{"compound": "PbSi2Se2(0001)", "space_group": "P-3m1", "method": "r²SCAN+rVV10", "remark": "may be polar", "surface energy [J/m2]": 1.10}
{"compound": "Sb2TeS2(0001)", "space_group": "R-3m", "method": "r²SCAN+rVV10", "surface energy [J/m2]": 0.15}
{"compound": "RhPO4(111)", "space_group": "Cmcm", "method": "r2SCAN", "surface energy [J/m2]": 1.34}
{"compound": "ZrNb2SbTe6(001)", "space_group": "I4/mmm", "method": "r²SCAN+rVV10", "remark": "may be polar", "surface energy [J/m2]": 0.83}
{"compound": "Y2Si2O7(110)", "space_group": "Fd-3m", "method": "r2SCAN", "surface energy [J/m2]": 1.04}
{"compound": "AlGe8Sb(010)", "space_group": "Imm2", "method": "r²SCAN+rVV10", "surface energy [J/m2]": 1.14}
{"compound": "TlNbI6 (thallium niobium iodide)", "space_group": "R3", "system": "(10-14) surface plane", "method": "r²SCAN+rVV10", "surface energy [J/m2]": 0.17}
{"compound": "Li3Pt2In3", "space_group": "P-4m2", "system": "(101) surface", "method": "r2SCAN", "surface energy [J/m2]": 0.83}
{"compound": "Sr-Mg-Bi compound Sr2MgBi2", "space_group": "Cmc21", "system": "(010) surface plane", "method": "r²SCAN+rVV10", "surface energy [J/m2]": 0.69}
{"compound": "Hf2Zr6Ta2O21 (hafnium zirconium tantalum oxide)", "space_group": "Ima2", "system": "(100) surface plane", "method": "r2SCAN", "surface energy [J/m2]": 1.61}
{"compound": "sillenite-type Bi12AlO20(301)", "method": "r2SCAN", "remark": "perhaps lowered by a distortion", "surface energy [J/m2]": 0.43}
{"compound": "stannite-type Cu2ZnGeTe4(112)", "method": "r2SCAN", "surface energy [J/m2]": 0.39}
{"compound": "Mn6Co5Ge (manganese cobalt germanide)", "space_group": "Cmmm", "system": "(132) surface plane", "method": "r2SCAN", "surface energy [J/m2]": 2.15}
{"compound": "NiCr2O7 (nickel chromium oxide)", "space_group": "P21/c", "system": "(001) surface plane", "method": "r²SCAN+U", "surface energy [J/m2]": 0.30}
{"compound": "CdAlGe3Si3AsS", "space_group": "R3m", "system": "(01-15) surface", "method": "r2SCAN", "remark": "may be polar", "surface energy [J/m2]": 1.10}
{"compound": "Dy9S8F11(100)", "space_group": "Imm2", "method": "r²SCAN+rVV10", "surface energy [J/m2]": 1.14}
{"compound": "La2ThO4Te(001)", "space_group": "P4/mmm", "method": "r²SCAN+rVV10", "remark": "may be polar", "surface energy [J/m2]": 1.88}
{"compound": "KZn4As2P", "space_group": "R-3m", "system": "(10-11) surface", "method": "r²SCAN+rVV10", "surface energy [J/m2]": 0.54}
{"compound": "NaGeNbO5(20-1)", "space_group": "Cc", "method": "r²SCAN+rVV10", "surface energy [J/m2]": 1.09}
{"compound": "ZrTi3O8", "space_group": "P2", "system": "(111) surface", "method": "r2SCAN", "surface energy [J/m2]": 1.20}
{"compound": "YNi4B (yttrium nickel boride)", "space_group": "P6/mmm", "system": "(10-10) surface plane, NSP calculation", "method": "PBEsol", "surface energy [J/m2]": 2.27}
{"compound": "BaBi3O4SeCl(001)", "space_group": "P4/nmm", "system": "alternative slab cut", "method": "r2SCAN", "surface energy [J/m2]": 0.64}
{"compound": "Zn2AuGaTe4 (zinc gold gallium telluride)", "space_group": "I-42m", "system": "(102) surface plane", "method": "r²SCAN+rVV10", "surface energy [J/m2]": 0.40}
{"compound": "La-Mg compound La2Mg", "space_group": "I4/mmm", "system": "(101) surface plane", "method": "r2SCAN", "surface energy [J/m2]": 0.86}
{"compound": "NaMgCl3 (sodium magnesium chloride)", "space_group": "Pnma", "system": "(120) surface plane", "method": "r2SCAN", "surface energy [J/m2]": 0.32}
{"compound": "RuP4 (ruthenium phosphide)", "space_group": "C2/c", "system": "(001) surface plane", "method": "r2SCAN", "remark": "may be polar", "surface energy [J/m2]": 1.20}
{"compound": "Li3YAs2 (lithium yttrium arsenide)", "space_group": "P-3m1", "system": "(0001) surface plane", "method": "r2SCAN", "remark": "may be polar", "surface energy [J/m2]": 0.86}
{"compound": "Si3B2C6", "space_group": "R-3c", "system": "(11-23) surface", "method": "r2SCAN", "surface energy [J/m2]": 1.81}
{"compound": "MgMnB4", "space_group": "Cmmm", "system": "(010) surface", "method": "r2SCAN", "surface energy [J/m2]": 2.52}
{"compound": "CsSnSb (cesium tin antimonide)", "space_group": "Pnma", "system": "(102) surface plane", "method": "r2SCAN", "surface energy [J/m2]": 0.15}
{"compound": "TiTaO4 (titanium tantalum oxide)", "space_group": "Cmm2", "system": "(100) surface plane", "method": "r2SCAN", "surface energy [J/m2]": 1.00}
{"compound": "Ba2PtIn2As3 (barium platinum indium arsenide)", "space_group": "P-6m2", "system": "(0001) surface plane", "method": "r²SCAN+rVV10", "surface energy [J/m2]": 0.94}